Calculated properties

Q: What does r²SCAN+rVV10 with HSE06 band edges give for Al on Zn's site in CdZnSe2 (space group Cm) (site 2a at 0.49 0 0.48, in the growth that favours it most)?
A: The formation energy with Fermi level in mid gap is -0.43 eV.

Q: What does r²SCAN with HSE06 band edges give for a Mg_Cu center in Cu2In2Se3S (space group #5) (under the most favorable growth conditions for the defect) (remark: further charges may be stable)?
A: The formation energy with Fermi level in mid gap is 0.22 eV.